DFT results

GGA-PBE predicts that Ni (space group Fm-3m) has a magnetization M of 0.66 μB per atom. Experiment gives it a saturation moment per atom of 0.6 μB (bulk value).

r2SCAN+rVV10 gives VHI (space group P63/mmc) a magnetization M of 1.00 μB per atom.

GGA-PBEsol gives Mn3Ag2Cu5 (space group P4/mmm, no. 123) (under biaxial strain of +1.6% in the (001) plane, other dimensions fixed) a magnetization M of 1.11 μB per atom.

PBE+U predicts that Ba2CrReO6 (space group Fm-3m, no. 225) (remark: doubtful) has a magnetization M of 0.10 μB per atom.

HSE predicts that a sheet of MnNiCl4 has a magnetization M of 1.17 μB per atom.

GGA-PBEsol predicts that Mn3PtN (space group P-4m2) (-1.2% biaxial strain in the (001) plane) has a magnetization M of 0.00 μB per atom.

DFT-LDA gives Ni3Pt (space group Pm-3m) (on the lattice of Ni3Fe) (remark: doubtful) a magnetization M of 0.42 μB per atom. Experiment gives unstrained Ni3Pt (Cu3Au type (L1_2), ordered, Pm-3m) a saturation moment per atom of 0.38 μB (annealed, ordered; extrapolated to 0 K).

WC predicts that Li2CoMnO4 (space group I-4m2, no. 119) has a magnetization M of 0.51 μB per atom.

GGA-PBE gives a sheet of CrSBr (uniaxial ΔL/L0 = +1.2% along the in-plane direction orthogonal to a shortest lattice vector) a magnetization M of 1.00 μB per atom.

LDA (VWN) predicts that B2 MnZn has a magnetization M of 0.00 μB per atom.

GGA-PBE predicts that MnFe2Ni9 (space group P4/mmm, no. 123) has a magnetization M of 1.19 μB per atom.

optB88-vdW predicts that Mn (space group Im-3m, no. 229) (remark: not the ground state) has a magnetization M of 0.69 μB per atom.